DFT results

PET-MAD-S 1.6 (machine-learned potential) run on CuIn2BiSe2 (I-4m2) finished: bulk modulus = 49 GPa
optPBE-vdW run on Ru2CoAl (P4/mmm) finished: bulk modulus = 217 GPa
PET-OMAD-S (machine-learned potential) run on NaBiS2 (Cm) finished: bulk modulus = 35 GPa
PET-OMat-S (machine-learned potential) run on Nb4RuAlC2 (P-6m2) finished: bulk modulus = 195 GPa
HSE run on SrEu3Mg4 (P4/mmm) finished: bulk modulus = 20 GPa
MACE-MPA-0 (machine-learned potential) run on Mg2Nb2O7 (C2/m) finished: bulk modulus = 99 GPa
MACE-MPA-0 (machine-learned potential) run on Ni2Cu3Au3 (P2/m) finished: bulk modulus = 140 GPa
SevenNet-l3i5 (machine-learned potential) run on Ba2LuO3F (P4/nmm) finished: bulk modulus = 77 GPa
SevenNet-0 (machine-learned potential) run on Sc2GeSe4 (Fd-3m) finished: bulk modulus = 42 GPa
SevenNet-l3i5 (machine-learned potential) run on MgSc2Pb2 (P4/mbm) finished: bulk modulus = 55 GPa
r²SCAN run on HfZr7C4As (R3m) finished: bulk modulus = 130 GPa
r²SCAN run on Sr2AuAl (Amm2) finished: bulk modulus = 35 GPa